Compound & System & Method & Remark & Energy change on segregation from an interstitial site in bulk Al$_{3}$Sc (negative if energetically favourable) [eV] \\
\hline
interstitial C at the Σ5 symmetric tilt grain boundary (210)[001] in Al$_{3}$Sc with the L12 (Cu3Au) structure & most favorable interstitial site, 1 solute per 1.12 nm² of boundary & r2SCAN & not checked against measurements & -0.41 \\